First-principles data

## weberite-type La3TaO7
harmonic phonons in HSE06 (as a correction to r²SCAN's) results
lowest optical phonon at Γ (negative if imaginary) by HSE06: -52 cm⁻¹
highest phonon at Γ without the LO shift by HSE06: 861 cm⁻¹
lowest phonon among the waves that double the cell (negative if imaginary) by HSE06: -61 cm⁻¹
most imaginary phonon (negative, or 0 if there is none) by HSE06: -61 cm⁻¹
top of the phonon spectrum by HSE06: 861 cm⁻¹